## Cs2CrF4 (I4/mmm)
r2SCAN results
remark: not the ground state
net moment: 0.00 μB per atom